First-principles data

## TiGe in Cmcm, #63
r²SCAN results
net spin moment: 0.0 Bohr magnetons per atom

## Al₃MgLaC₂N₂ in C2/m, #12, (100) facet
r²SCAN results
r2SCAN energy change on adsorption of CH₄ without dissociation: -0.18 eV